First-principles data

formula; symmetry; case; theory; remark; ω_max(Γ) [cm⁻¹]
Lu5Se4S; I4/mmm; -; PET-OMAD-S (machine-learned potential); without LO-TO splitting; 358
CrPt12Zn3; P4/mmm; -; DFT-PBEsol; without LO-TO splitting; 226
ZnSiN2; R3m; cell parameters taken from ZnGeN2; DFT-PBEsol; without LO-TO splitting; 926
WCu2Al; P4/mmm; -; DFT-PBEsol; without LO-TO splitting; 307
Ru2CoNiSi4; Cmmm; -; DFT-PBEsol; without LO-TO splitting; 366
Au2Cu3; Fdd2; -; EAM (force field); without LO-TO splitting; 208
Pb7SnS6Se2; P2/m; -; MACE-MPA-0 (machine-learned potential); without LO-TO splitting; 245
TaIrCuAl5; P3m1; -; PET-OMat-S (machine-learned potential); without LO-TO splitting; 394
MgCdSeTe; R3m; +2% biaxial strain in the (10-10) plane; DFT-PBEsol; without LO-TO splitting; 240
KAg2TlSe2; P-3m1; -; DFT-r2SCAN; without LO-TO splitting; 151
HfCuSn; P6_3/mmc; -; DFT-HSE06; without LO-TO splitting; 214
Ca2RhPt3; R-3m; -; MACE-MPA-0 (machine-learned potential); without LO-TO splitting; 218
HgZn2S2Se; P3m1; -; MACE-MPA-0 (machine-learned potential); without LO-TO splitting; 296
C10H6O6; C2/c; -; HSE06+D3(BJ); without LO-TO splitting; 3311
Mg3Cd2ZnS6; P-4m2; -; BEEF-vdW; without LO-TO splitting; 392
YRu2Cd3; P6/mmm; -; PET-OMat-S (machine-learned potential); without LO-TO splitting; 253